1. orthorhombic Sm2CuAs3O (Pnma, #62): r2SCAN meta-GGA Sm 5d projected DOS at the Fermi level (states/eV per Sm atom) 0.060, Cu 3d projected DOS at the Fermi level (states/eV per Cu atom) 0.080, As 4s projected DOS at the Fermi level (states/eV per As atom) 0.018, As 4p projected DOS at the Fermi level (states/eV per As atom) 0.15, O 2p projected DOS at the Fermi level (states/eV per O atom) 0.006
2. rhombohedral Hg2TeSe (R3m, #160): r2SCAN+rVV10 Hg 5d projected DOS at the Fermi level (states/eV per Hg atom) 0.003, Te 5s projected DOS at the Fermi level (states/eV per Te atom) 0.00, Te 5p projected DOS at the Fermi level (states/eV per Te atom) 0.051, Se 4p projected DOS at the Fermi level (states/eV per Se atom) 0.012
3. Eu3VO6 (Cmc21): r2SCAN meta-GGA Eu 5d projected DOS at the Fermi level (states/eV per Eu atom) 0.074, Eu 4f projected DOS at the Fermi level (states/eV per Eu atom) 2.74, V 3d projected DOS at the Fermi level (states/eV per V atom) 0.59, O 2p projected DOS at the Fermi level (states/eV per O atom) 0.089
4. tetragonal PtCuAuIn (I-4m2, #119): r2SCAN meta-GGA Pt 5d projected DOS at the Fermi level (states/eV per Pt atom) 0.22, Cu 3d projected DOS at the Fermi level (states/eV per Cu atom) 0.087, Au 5d projected DOS at the Fermi level (states/eV per Au atom) 0.10, In 5s projected DOS at the Fermi level (states/eV per In atom) 0.079, In 5p projected DOS at the Fermi level (states/eV per In atom) 0.38
5. Ba3Ce2PaP6 (C2/m): r2SCAN+rVV10 Ba 5d projected DOS at the Fermi level (states/eV per Ba atom) 0.034, Ce 5d projected DOS at the Fermi level (states/eV per Ce atom) 0.019, Ce 4f projected DOS at the Fermi level (states/eV per Ce atom) 5.20, Pa 6d projected DOS at the Fermi level (states/eV per Pa atom) 0.013, Pa 5f projected DOS at the Fermi level (states/eV per Pa atom) 0.050, P 3p projected DOS at the Fermi level (states/eV per P atom) 0.010
6. monoclinic Sr3Ir2Sb4 (C2/m, #12): r2SCAN+rVV10 Sr 4d projected DOS at the Fermi level (states/eV per Sr atom) 0.27, Ir 5d projected DOS at the Fermi level (states/eV per Ir atom) 0.57, Sb 5s projected DOS at the Fermi level (states/eV per Sb atom) 0.025, Sb 5p projected DOS at the Fermi level (states/eV per Sb atom) 0.28
7. orthorhombic Ti3PdPt2ZnIn2 (Amm2, #38): r2SCAN meta-GGA Ti 3d projected DOS at the Fermi level (states/eV per Ti atom) 0.45, Pd 4d projected DOS at the Fermi level (states/eV per Pd atom) 0.17, Pt 5d projected DOS at the Fermi level (states/eV per Pt atom) 0.20, Zn 3d projected DOS at the Fermi level (states/eV per Zn atom) 0.003, In 5s projected DOS at the Fermi level (states/eV per In atom) 0.016, In 5p projected DOS at the Fermi level (states/eV per In atom) 0.13
8. orthorhombic Sc4Ni3Ir (Pmmm, #47): r2SCAN meta-GGA Sc 3d projected DOS at the Fermi level (states/eV per Sc atom) 0.44, Ni 3d projected DOS at the Fermi level (states/eV per Ni atom) 0.50, Ir 5d projected DOS at the Fermi level (states/eV per Ir atom) 0.20
9. hexagonal Dy2NiAs2 (P63/mmc, #194): r2SCAN meta-GGA Dy 5d projected DOS at the Fermi level (states/eV per Dy atom) 0.33, Ni 3d projected DOS at the Fermi level (states/eV per Ni atom) 0.25, As 4s projected DOS at the Fermi level (states/eV per As atom) 0.001, As 4p projected DOS at the Fermi level (states/eV per As atom) 0.072
10. Zr3Tc2Al (P4/mmm): r2SCAN meta-GGA Zr 4d projected DOS at the Fermi level (states/eV per Zr atom) 0.44, Tc 4d projected DOS at the Fermi level (states/eV per Tc atom) 0.36, Al 3p projected DOS at the Fermi level (states/eV per Al atom) 0.24
11. orthorhombic LuB2C (Pbam, #55): r2SCAN meta-GGA Lu 5d projected DOS at the Fermi level (states/eV per Lu atom) 0.36, Lu 4f projected DOS at the Fermi level (states/eV per Lu atom) 0.006, B 2p projected DOS at the Fermi level (states/eV per B atom) 0.12, C 2p projected DOS at the Fermi level (states/eV per C atom) 0.075
12. orthorhombic CaAuIn (Pnma, #62): r2SCAN meta-GGA Ca 3d projected DOS at the Fermi level (states/eV per Ca atom) 0.31, Au 5d projected DOS at the Fermi level (states/eV per Au atom) 0.061, In 5s projected DOS at the Fermi level (states/eV per In atom) 0.040, In 5p projected DOS at the Fermi level (states/eV per In atom) 0.55